Calculated properties

Compound; Symmetry; Case; Method; Remark; ¹⁷⁷Hf isotropic hyperfine parameter a_iso [MHz]; Dipolar ¹⁷⁷Hf hyperfine coupling constant T (A∥ = a_iso + 2T) [MHz]
HfO2; Pca21; point defect V_Hf, charge -3, spin 1/2, about C1 symmetry, nucleus: Hf with 7 O at 2.00 to 2.27 Å, 2.12 Å from the atom with the most spin; PBEsol on HSE06 geometries; "this charge is never the stable one; the electron may be partly the host's own; the isotropic part lacks core polarization"; -19.0; -0.62